According to r2SCAN meta-GGA, tetragonal Hf0.5Zr0.5O2 in P42/nmc with non-compensating O vacancies at 1.56% of the O sites (stress-free, one quasi-random Hf16Zr16O63 cell) (remark: the same calculation in r2SCAN+rVV10 missed its lab check) has an energy relative to the polar o-phase (Pca2_1) of 53.8 meV per formula unit.
At the DFT-LDA level, O-deficient, Y-doped monoclinic HfO2 (P21/c), 6.25% of cation sites holding Y and 1.56% of O sites empty for charge neutrality (stress-free, one quasi-random Hf30Y2O63 cell) (remark: not checked against measurements) shows an energy relative to the polar o-phase (Pca2_1) of -38.1 meV per formula unit.
At the DFT (PBEsol) level, tetragonal P42/nmc ZrO2 co-doped with Sc on 3.12% of cation sites and F on 1.56% of anion sites (stress-free, one quasi-random Zr31ScO63F cell) (remark: the same calculation in r2SCAN+rVV10 missed its lab check) shows an energy relative to the polar o-phase (Pca2_1) of 31.2 meV per formula unit.
At the DFT (PBEsol) level, HfO2:Y,F (P21/c monoclinic) with 3.12% cation-site Y and 1.56% anion-site F (stress-free, one quasi-random Hf31YO63F cell) (remark: not checked against measurements) shows an energy relative to the polar o-phase (Pca2_1) of -57.4 meV per formula unit.
At the r²SCAN+rVV10 level, Gd,Ge-codoped m-Hf0.5Zr0.5O2 (P21/c), 12.5% Gd and 6.25% Ge per cation site, compensating V_O on 3.12% of O sites (stress-free, one quasi-random Hf13Zr13Gd4Ge2O62 cell) (remark: not checked against measurements) shows an energy relative to the polar o-phase (Pca2_1) of -5.1 meV per formula unit.
At the DFT-LDA level, tetragonal (P42/nmc) Hf0.5Zr0.5O2 with Lu on 12.5% of the cation sites and Ta on 12.5% of the cation sites (stress-free, one quasi-random Hf12Zr12Lu4Ta4O64 cell) (remark: the same calculation in r2SCAN+rVV10 missed its lab check) shows an energy relative to the polar o-phase (Pca2_1) of 15.9 meV per formula unit.
According to r²SCAN+rVV10, (La, Y)-codoped Hf0.5Zr0.5O2 in the antipolar Pbca structure (3.12% and 3.12% cation substitution, respectively, with compensating vacancies at 1.56% of O sites) (stress-free, one quasi-random Hf15Zr15LaYO63 cell) (remark: not checked against measurements) has an energy relative to the polar o-phase (Pca2_1) of -14.7 meV per formula unit.
According to r2SCAN meta-GGA, orthorhombic antipolar ZrO2 (space group No. 61, Pbca) containing beryllium on 3.12% of its cation sites and charge-balancing oxygen vacancies on 1.56% of its O sites (stress-free, one quasi-random Zr31BeO63 cell) (remark: not checked against measurements) has an energy relative to the polar o-phase (Pca2_1) of -6.9 meV per formula unit.
At the DFT (PBEsol) level, antipolar orthorhombic Pbca HfO2 with a cerium cation fraction of 9.38% (stress-free, one quasi-random Hf29Ce3O64 cell) (remark: not checked against measurements) shows an energy relative to the polar o-phase (Pca2_1) of -10.4 meV per formula unit.
At the r2SCAN meta-GGA level, HfO2 in the orthorhombic Pbcn structure with 6.25% Al on the cation sublattice and 1.56% charge-compensating vacancies on the O sublattice (stress-free, one quasi-random Hf30Al2O63 cell) (remark: not checked against measurements) shows an energy relative to the polar o-phase (Pca2_1) of 14.4 meV per formula unit.
According to r2SCAN meta-GGA, Sn-doped t-ZrO2 (P42/nmc) with 6.25% cation substitution and 3.12% of O sites vacant, the vacancies left uncompensated (stress-free, one quasi-random Zr30Sn2O62 cell) (remark: the same calculation in r2SCAN+rVV10 missed its lab check) has an energy relative to the polar o-phase (Pca2_1) of 9.0 meV per formula unit.
According to DFT (PBEsol), (Y, Ce)-codoped ZrO2 in the antipolar Pbca structure (12.5% and 6.25% cation substitution, respectively, with compensating vacancies at 3.12% of O sites) (stress-free, one quasi-random Zr26Y4Ce2O62 cell) (remark: not checked against measurements; the polar phase is strongly distorted; the antipolar phase is strongly distorted) has an energy relative to the polar o-phase (Pca2_1) of 1.5 meV per formula unit.
At the r2SCAN meta-GGA level, (La, Nb) co-doped monoclinic ZrO2 (P21/c) with 3.12% La and 3.12% Nb on the cation sites (stress-free, one quasi-random Zr30LaNbO64 cell) (remark: not checked against measurements) shows an energy relative to the polar o-phase (Pca2_1) of -40.2 meV per formula unit.
According to r²SCAN+rVV10, monoclinic (P21/c) Hf0.5Zr0.5O2 with Sb on 6.25% of the cation sites and compensating vacancies on 1.56% of the O sites (stress-free, one quasi-random Hf15Zr15Sb2O63 cell) (remark: not checked against measurements) has an energy relative to the polar o-phase (Pca2_1) of -20.8 meV per formula unit.
According to r2SCAN meta-GGA, yttrium and niobium co-doped tetragonal-phase HfO2 (P42/nmc), at 3.12% and 3.12% of cation sites, respectively (stress-free, one quasi-random Hf30YNbO64 cell) (remark: the same calculation in r2SCAN+rVV10 missed its lab check) has an energy relative to the polar o-phase (Pca2_1) of 69.2 meV per formula unit.
According to DFT (PBEsol), orthorhombic antipolar Hf0.5Zr0.5O2 (space group No. 61, Pbca) containing chromium on 6.25% of its cation sites and charge-balancing oxygen vacancies on 1.56% of its O sites (stress-free, one quasi-random Hf15Zr15Cr2O63 cell) (remark: not checked against measurements) has an energy relative to the polar o-phase (Pca2_1) of -6.2 meV per formula unit.
At the DFT (PBEsol) level, orthorhombic antipolar HfO2 (space group No. 61, Pbca) containing lead on 9.38% of its cation sites and charge-balancing oxygen vacancies on 4.69% of its O sites (stress-free, one quasi-random Hf29Pb3O61 cell) (remark: not checked against measurements) shows an energy relative to the polar o-phase (Pca2_1) of -6.3 meV per formula unit.
At the r²SCAN+rVV10 level, Ti:HfO2 in the non-polar Pbcn phase, 3.12% Ti on cation sites (stress-free, one quasi-random Hf31TiO64 cell) (remark: not checked against measurements) shows an energy relative to the polar o-phase (Pca2_1) of 55.5 meV per formula unit.
According to r2SCAN meta-GGA, antipolar orthorhombic (Pbca) ZrO2 with Sn on 18.8% of the cation sites (stress-free, one quasi-random Zr26Sn6O64 cell) (remark: not checked against measurements) has an energy relative to the polar o-phase (Pca2_1) of 2.7 meV per formula unit.
According to DFT-LDA, tetragonal (P42/nmc) ZrO2 with Y on 3.12% of the cation sites, Ga on 3.12% of the cation sites and compensating vacancies on 1.56% of the O sites (stress-free, one quasi-random Zr30YGaO63 cell) (remark: the same calculation in r2SCAN+rVV10 missed its lab check) has an energy relative to the polar o-phase (Pca2_1) of -22.1 meV per formula unit.
According to r²SCAN+rVV10, antipolar orthorhombic (Pbca) ZrO2 with In on 6.25% of the cation sites and Nb on 6.25% of the cation sites (stress-free, one quasi-random Zr28In2Nb2O64 cell) (remark: not checked against measurements) has an energy relative to the polar o-phase (Pca2_1) of -11.4 meV per formula unit.
According to r2SCAN meta-GGA, the monoclinic P21/c phase of HfO2 with 6.25% of its cations replaced by Al, one adjacent cation plane after another along the c axis of the polar phase, and 1.56% of its O atoms removed for charge neutrality (stress-free, Hf30Al2O63 cell) (remark: not checked against measurements) has an energy relative to the polar o-phase (Pca2_1) of -52.7 meV per formula unit.
At the r²SCAN+rVV10 level, HfO2:La,F (P21/c monoclinic) with 6.25% cation-site La and 3.12% anion-site F (stress-free, one quasi-random Hf30La2O62F2 cell) (remark: not checked against measurements) shows an energy relative to the polar o-phase (Pca2_1) of -23.8 meV per formula unit.
At the r²SCAN+rVV10 level, orthorhombic antipolar ZrO2 (space group No. 61, Pbca) containing bismuth on 18.8% of its cation sites and charge-balancing oxygen vacancies on 4.69% of its O sites (stress-free, one quasi-random Zr26Bi6O61 cell) (remark: not checked against measurements; a more distorted form of the stress-free polar phase is lower) shows an energy relative to the polar o-phase (Pca2_1) of -0.5 meV per formula unit.
At the r²SCAN+rVV10 level, O-deficient, Nd-doped monoclinic ZrO2 (P21/c), 12.5% of cation sites holding Nd and 3.12% of O sites empty for charge neutrality (stress-free, one quasi-random Zr28Nd4O62 cell) (remark: not checked against measurements; the polar phase is strongly distorted) shows an energy relative to the polar o-phase (Pca2_1) of 3.9 meV per formula unit.
At the HSE06 on r²SCAN+rVV10 geometries level, lutetium and tantalum co-doped tetragonal-phase HfO2 (P42/nmc), at 12.5% and 12.5% of cation sites, respectively (stress-free, one quasi-random Hf24Lu4Ta4O64 cell) (remark: the same calculation in r2SCAN+rVV10 missed its lab check) shows an energy relative to the polar o-phase (Pca2_1) of 31.5 meV per formula unit.
According to DFT-LDA, tetragonal Hf0.5Zr0.5O2 in P42/nmc with Y at 6.25% and Ga at 6.25% of the cation sites and O vacancies at 3.12% of the O sites for charge neutrality (stress-free, one quasi-random Hf14Zr14Y2Ga2O62 cell) (remark: the same calculation in r2SCAN+rVV10 missed its lab check) has an energy relative to the polar o-phase (Pca2_1) of -38.0 meV per formula unit.
At the DFT (PBEsol) level, orthorhombic antipolar Hf0.5Zr0.5O2 (space group No. 61, Pbca) containing indium on 18.8% of its cation sites and charge-balancing oxygen vacancies on 4.69% of its O sites (stress-free, one quasi-random Hf13Zr13In6O61 cell) (remark: not checked against measurements; the polar phase is strongly distorted; a more distorted form of the stress-free polar phase is lower) shows an energy relative to the polar o-phase (Pca2_1) of -21.5 meV per formula unit.
According to DFT-LDA, tetragonal (P42/nmc) HfO2 with Mg on 9.38% of the cation sites and compensating vacancies on 4.69% of the O sites (stress-free, one quasi-random Hf29Mg3O61 cell) (remark: the same calculation in r2SCAN+rVV10 missed its lab check; the tetragonal cell is distorted, and is tetragonal only on average; nearer to cubic than to tetragonal) has an energy relative to the polar o-phase (Pca2_1) of -32.2 meV per formula unit.
At the HSE06 on r²SCAN+rVV10 geometries level, Y/Ti co-doped o-HfO2 (nonpolar Pbcn, 6.25 cation% Y, 3.12 cation% Ti, 1.56% of O sites vacant for charge compensation) (stress-free, one quasi-random Hf29Y2TiO63 cell) (remark: not checked against measurements) shows an energy relative to the polar o-phase (Pca2_1) of 17.9 meV per formula unit.
At the DFT-LDA level, monoclinic (P21/c) ZrO2 with Y on 12.5% of the cation sites and Ta on 12.5% of the cation sites (stress-free, one quasi-random Zr24Y4Ta4O64 cell) (remark: not checked against measurements) shows an energy relative to the polar o-phase (Pca2_1) of -24.1 meV per formula unit.
According to HSE06 on r²SCAN+rVV10 geometries, (Y, Nb) co-doped monoclinic ZrO2 (P21/c) with 3.12% Y and 3.12% Nb on the cation sites (stress-free, one quasi-random Zr30YNbO64 cell) (remark: not checked against measurements) has an energy relative to the polar o-phase (Pca2_1) of -58.1 meV per formula unit.